Computed values

r2SCAN+U gives MgCr2Sb2(PO4)4 in P-1 a m_e* of 1.90 m0. DFT-r2SCAN predicts that La₆Zn₅ in Immm has a magnetic moment of 0.00 μB/atom. DFT-r2SCAN gives Sr₂Pt₂Sn₃ in C2/m a R at λ = 450 nm of 51 %, a R at λ = 550 nm of 55 %, a R at λ = 633 nm of 55 % and a R at λ = 650 nm of 55 %. DFT-r2SCAN gives Th3Al2C2 in I4/mmm a NN Al–C separation of 2.05 angstrom, a NN Th–C separation of 2.47 angstrom and a NN Th–Al separation of 3.28 angstrom. DFT-r2SCAN gives Mn2Ni in I41/amd a DOS(E_F) of 0.53 per eV per atom. DFT-r2SCAN predicts that Sr2Ni5Ge4 in C2/m has an ε_2^inter(3 eV) of 8.1 and an ε_2^inter(5 eV) of 6.5. DFT-r2SCAN predicts that Y₂Cu₂Au in P4/mbm has a ρλ along the worst axis of 14.8 ×10⁻¹⁶ Ω m². DFT-r2SCAN gives Zr₅Ga in P4/mmm an ε_2^inter(3 eV) of 17 and an ε_2^inter(5 eV) of 7.7. DFT-r2SCAN gives V2IrN in R3m an abs. cross section per particle volume (small sphere in water, 400–700 nm) of 8.1 μm²/μm³ and an abs. cross section per particle volume (small sphere in water, 700–1350 nm) of 3.3 μm²/μm³. DFT-r2SCAN gives Ti₁₀Ga₆C in P-31m a plasma energy of 1.79 eV, a Fermi velocity v_F (rms) of 1.62 ×10⁵ m/s, a figure of merit ρ_0λ of 28.5 ×10⁻¹⁶ Ω m², an ω_p,min of 1.59 eV, a max. plasma freq. of 2.12 eV and a ρ_0λ along the best axis of 19.6 ×10⁻¹⁶ Ω m². DFT-r2SCAN gives TiTa₆Nb₅ in Immm a mean atoms-in-molecules (AIM) basin volume for Ti of 11.4 Å^3, a mean atoms-in-molecules (AIM) basin volume for Ta of 19.2 Å^3 and a mean atoms-in-molecules (AIM) basin volume for Nb of 17.7 Å^3. DFT-r2SCAN predicts that ScCr₂HfS₆ in R3 has a Hf quadrupolar coupling constant C_Q (absolute value) of 41.2 MHz and a position of the highest-frequency peak in the hafnium NQR spectrum of 8.82 MHz. r2SCAN+rVV10 predicts that PdSnSe₄ in C2/m has a number of 4d electrons per palladium atom in filled states of 8.7, a centre of gravity of the occupied Pd 4d states with respect to the top of the valence band of -4.27 eV, a number of 5s electrons per tin atom in filled states of 1.3, a centre of gravity of the occupied Sn 5s states with respect to the top of the valence band of -8.12 eV, a number of 5p electrons per tin atom in filled states of 2.1 and a number of 4p electrons per selenium atom in filled states of 4.3. r2SCAN+rVV10 gives Bi₃SbSe₃ in P2₁/m a B/G ratio of 1.67, a longitudinal sound velocity of 2.55 km/s, a transverse elastic wave velocity v_t of 1.47 km/s, a mean acoustic wave velocity of 1.63 km/s, a Debye temp. of 153 K and a glass limit of κ_lat of 0.30 W/mK. r2SCAN+U gives CrGeNbO₆ in P4₂nm a band gap pressure coefficient of -12.3 meV/GPa, a theoretical volume deformation potential of the band gap a_V of 2.84 eV, a theoretical slope of the minimum direct gap vs. ln(V/V_0) of 2.03 eV, a logarithmic volume derivative of the magnetic moment of 0.20 and a modulus of hydrostatic compression of 231 GPa. DFT-r2SCAN predicts that TiPt₅Al in P4/mmm (remark: metallic, and in good metals electrons carry most of the heat) has a B/G ratio of 2.12, a longitudinal sound velocity of 4.70 km/s, a transverse elastic wave velocity v_t of 2.53 km/s, a mean acoustic wave velocity of 2.82 km/s, a Debye temp. of 336 K and a glass limit of κ_lat of 0.87 W/mK. DFT-r2SCAN predicts that LaScCu₂ in R-3m has a real part of the relative permittivity at 633 nm of -5.9 and an imaginary dielectric function ε_2(633 nm) of 19. r2SCAN+rVV10 predicts that Cs₂UNp₂S₆ in C2/m has an EFG tensor eigenvalue V_zz for Cs of -12.4 ×10²¹ V/m², an asymmetry parameter of the electric field gradient at Cs of 0.04, a Cs quadrupolar coupling constant C_Q (absolute value) of 1.03 MHz and a position of the highest-frequency peak in the cesium NQR spectrum of 0.220 MHz. DFT-HSE06 gives Tl4Mg3SnF12 in Im-3m a theoretical band gap E_g of 4.30 eV. DFT-r2SCAN predicts that AgGa2O2(AsO4) in C2/c has an EFG tensor eigenvalue V_zz for As of -1.14 ×10²¹ V/m², an asymmetry parameter of the electric field gradient at As of 0.58, an As quadrupolar coupling constant C_Q (absolute value) of 8.58 MHz and a position of the highest-frequency peak in the arsenic NQR spectrum of 4.53 MHz. DFT-r2SCAN predicts that SrCuF₄ in Cmc2₁ has a formation enthalpy of -3.01 eV per atom. DFT-r2SCAN gives V₅W₆Mo in Immm a R at λ = 450 nm of 56 %, a R at λ = 550 nm of 56 %, a R at λ = 633 nm of 57 % and a R at λ = 650 nm of 57 %. DFT-r2SCAN gives Li₆Nd(BO₃)₃ in P2₁/c a mean atoms-in-molecules (AIM) basin volume for Li of 3.1 Å^3, a mean atoms-in-molecules (AIM) basin volume for Nd of 15.8 Å^3, a mean atoms-in-molecules (AIM) basin volume for B of 1.7 Å^3 and a mean atoms-in-molecules (AIM) basin volume for O of 17.3 Å^3. DFT-r2SCAN gives ScIrSb in Pnma a R at λ = 450 nm of 42 %, a R at λ = 550 nm of 42 %, a R at λ = 633 nm of 40 % and a R at λ = 650 nm of 42 %.